First-principles data

When a substitutional Sn impurity at the Hf site in zircon-type HfSiO₄ (charge -1, spin 1/2, about D2d symmetry, nucleus: Hf with 8 O at 2.08 to 2.27 Å, 6.59 Å from the atom with the most spin, mean of 4 alike) is calculated with HSE06 hybrid DFT (remark: this charge is never the stable one; the isotropic part lacks core polarization), the ¹⁷⁷Hf isotropic hyperfine parameter a_iso is 2.90 MHz and the ¹⁷⁷Hf dipolar HFC A_dip (A∥ = A_iso + 2A_dip) is 0.16 MHz.
We ran HSE06 on r²SCAN geometries on an O atom (bonded to 1 Ga and 3 Zn; to 1 Ga and 2 Zn without the defect; 2.59 Å from the defect) at an O vacancy holding two H (charge 0; as two H on metals; the missing O was bonded to 1 In, 1 Ga and 1 Zn; nearest metals Zn at 2.1 Å, Ga at 2.2 Å, In at 2.6 Å, Ga at 2.8 Å and Zn at 3.1 Å) in amorphous In-Ga-Zn oxide (In:Ga:Zn = 1:4:1) (remark: such values missed their lab check; a learned potential made the glass) and found that its ¹⁷O quadrupolar coupling constant C_Q is -2.59 MHz.
When a substitutional Zn impurity at the Al site neighboring a substitutional Si impurity at the Al site in Al1 N1 (lowest-energy configuration for each charge state) is calculated with r2SCAN meta-GGA (remark: not checked against measurements), the V_rel (q = 0) is 0.1 Å3, the dE_f/dε for biaxial strain in the (001) plane, tension positive, q = 0 is 10 meV/%, the lowest slope of formation energy vs. tensile strain among defect orientations, uniaxial stress along [100], charge 0 is -4 meV/% and the maximum ∂E_form/∂ε over orientations, uniaxial tension along [100] with lateral relaxation, charge state 0 is 8 meV/%.
We ran HSE06 on r²SCAN geometries on zinc interstitial at the Al-core 30-degree Shockley partial in cubic Al1 As1 (F4̄3m, No. 216) (Burgers vector 1/6⟨112⟩, line along ⟨110⟩, glide plane (111), core structure: glide set, with its core atoms paired along the line, one defect per 16.1 Å of line) (remark: not checked against measurements; includes the potential of a charged line, which depends on the cell) and found that its +2/+1 charge-state transition energy at the dislocation core, referenced to the bulk valence band edge is 1.29 eV and its +1/0 charge-state transition energy at the dislocation core, referenced to the bulk valence band edge is 1.49 eV.